DFT results

We ran DFT (PBE) on a (001)-oriented TiMo surface in P2₁/m, no. 11 (10.1 Å thick film) and found that its average nearest-neighbor distance is 2.568 Å, its slab thickness d between the centres of the outermost atoms is 8.516 Å and its shortest interatomic contact is 2.464 Å. We ran DFT (PBE) on a (110)-oriented CrAu₄ surface in I4/m, no. 87 (13.9 Å thick film) and found that its average nearest-neighbor distance is 2.837 Å, its slab thickness d between the centres of the outermost atoms is 12.65 Å and its shortest interatomic contact is 2.775 Å.